Simulation summary

Within DD-PBE0 on HSE06 geometries, Ga on the Zr site (GaZr) in monoclinic O₂Zr in No. 14 (charge +1, spin 1, about C1 symmetry, nucleus: O with 1 Ga at 1.98 Å and 3 Zr at 2.24 to 2.41 Å, 2.86 Å from the atom with the most spin) (remark: a lower, rearranged state exists) is found to have a Fermi contact hyperfine coupling a_iso of ¹⁷O of -3.01 MHz, an anisotropic ¹⁷O hyperfine coupling constant b (A∥ = a + 2b) of -4.31 MHz, a nuclear quadrupole coupling constant of ¹⁷O of -2.80 MHz and a N↑ − N↓ in the atom's Voronoi cell of 0.055 electrons.
Within r2SCAN, a pair made of Sr on the Hf site and Y on the Hf site (SrHf–YHf) in ferroelectric orthorhombic HfO₂ (most stable geometry for each charge state) (remark: the pair may not be bound; not checked against measurements) is found to have an algebraically smallest eigenvalue of P_ij, the elastic dipole tensor, in the -3 charge state with E_F at the valence-band edge (positive if the crystal expands) of 24.3 eV, a middle of the three eigenvalues of the elastic dipole P, charge state q = -3, Fermi level pinned at the VBM, P > 0 for expansion of 32.9 eV and a highest principal component of the elastic dipole tensor, P_max (charge state -3, Fermi level at the valence band maximum, positive for expansion of the host) of 43.5 eV.
Within r2SCAN + T-matrix and Boltzmann transport, Ir on Si's site in zinc-blende GeSi in F-43m (ordered model, charge +1, no free-carrier scattering, 1e20 defects/cm³) (remark: this method missed its lab check on dopants that give free carriers; the real, disordered material conducts heat much less well) is found to have a lattice thermal conductivity suppression (1 − κ_L/κ_L,0) at 300 K of 70 % and a Δ(1/κ) at 300 K of 18 m K/kW.
Within r2SCAN with half a core hole, an O atom (neighbours In at 2.04 Å (which has 6 O), In at 2.05 Å (5 O), In at 2.11 Å (5 O)) in amorphous In-Zn-O with In:Zn = 2:1 (melt-quench model no. 8, without defects, 1 eV smearing, energy calibration from the experimental ZnO peak position) (remark: not checked against measurements; a learned potential made the glass) is found to have an O K-edge absorption cross section at the 1st of 2 peaks of 0.68 Mb and an O K-edge XAS peak cross-section (peak 2 of 2) of 1.09 Mb.
Within HSE06 ΔSCF on r2SCAN geometries, a Zn atom (neighbours O at 1.90, 1.93 and 1.94 Å; H at 1.62 Å; nearest metal Zn at 3.05 Å; 1.62 Å from the defect) at an O vacancy holding two H (charge 0; as two H on metals; the missing O was bonded to 2 In, 1 Ga and 1 Zn; nearest metals Zn at 2.1 Å, In at 2.2 Å, Ga at 2.3 Å, In at 2.4 Å and In at 3.3 Å) in amorphous In-Ga-Zn-O (In:Ga:Zn = 1:2:1) (remark: not checked against measurements; a learned potential made the glass) is found to have a Zn 2p binding energy relative to the average for zinc in the defect-free film of -0.36 eV.
Within r2SCAN+rVV10, a gain peak (mostly the O-H stretch of hydrogen-bonded OH bonded to Si; the lower in wavenumber of 2 such) in the infrared difference spectrum (after less before, reacting groups only, field normal to the surface, 20 cm-1 line width) of the step Hf-O-H* + AlMe3 → Hf-O-AlMe2* + CH4 (earlier: HfCl4 binds at O-H and loses Cl as HCl, then H2O replaces the grafted group's Cl with OH, releasing HCl (three times)) on α-cristobalite SiO2(101) with 4.9 single silanols per nm² (1.6 nm² cell) (remark: not checked against measurements; the product may have lower forms) is found to have an IR intensity gained per cell (single-line equivalent at equal height) of 390 km/mol.
Within RPBE//rev-vdW-DF2, Zr(cyclo[C(CH3)CHCCHCH])(CH3O)(MeCp)(CH3) adsorbed on Al-terminated D023-ZrAl3(110) (remark: the same calculation in rev-vdW-DF2 missed its lab check) is found to have an E_f (vs. Zr(s), CH₄(g), H₂O(g), H₂(g)) of 13.65 eV.
Within HSE06, a pair made of Ga on the Al site and an Al-site vacancy (GaAl–VAl) in α-Al₂O₃ (charge 0, spin 3/2, about C1 symmetry, nucleus: O with 3 Al at 1.87 to 1.94 Å, 3.23 Å from the atom with the most spin) (remark: a state with opposed spins is lower; the ground state is unsure) is found to have a N_p↑ − N_p↓ in the atom's PAW sphere of 0.640 electrons.
Within HSE06, an O atom (bonded to 1 Al at 1.74 Å and 2 In at 2.08 to 2.20 Å; 3.1 Å from the defect's centre; 0.1 Å into the bixbyite In2O3 from the interface) at an O vacancy with added F (charge +1; 1.4 Å into the amorphous Al2O3 from the interface) in a stack of amorphous-Al₂O₃/bixbyite-In₂O₃(001) stack (remark: one small model of the interface) is found to have an oxygen partial atomic charge (IAO scheme, ground state) of -0.86 e.
Within DD-RSH-CAM, Hf on the Al site (HfAl) in Al₈As₇Sb in No. 216 (ordered-alloy host, Wyckoff position 16e, coordinated by 4 As atoms (mean bond length 2.48 Å)) (remark: a further charge may be stable; this method missed its lab check) is found to have a highest thermodynamically stable charge state of 1 e and a lowest value of q among the stable charge states of 0.00 e.
An O atom (neighbours Ga at 1.83 Å (which has 4 O), Zn at 1.93 Å (4 O), Zn at 1.98 Å (5 O); 3.64 Å from the defect) at an O vacancy with one H 4.0 Å away (charge -1; as H on metal; the missing O was bonded to 1 In, 1 Ga and 1 Zn; the metals nearest to the vacant site are Ga at 1.4 Å, In at 1.7 Å, Zn at 2.2 Å, Zn at 3.3 Å and In at 3.5 Å) in InGaZnO₄ in the amorphous phase was studied in r2SCAN ΔSCF (remark: not checked against measurements; a learned potential made the glass; metals trap two of the electrons, and in HSE06 such forms are almost never as stable as charge +1; without the cell's charged background, about 0.2 eV higher per unit of positive charge), where its O 1s binding energy relative to the average for oxygen in the defect-free film equals -0.21 eV.
perovskite BaZrO3 with 2 Nd for Ba and 1 Ba vacancy in 8 formula units (lowest arrangement found, stress-free, space group Pmm2) was studied in PBEsol (remark: not checked against measurements), where its lowest optical phonon frequency at q = 0 (39-atom cell, no non-analytic correction) equals 48 1/cm and its ω_max(Γ) (optical modes, 39-atom cell, no LO-TO splitting) equals 783 1/cm.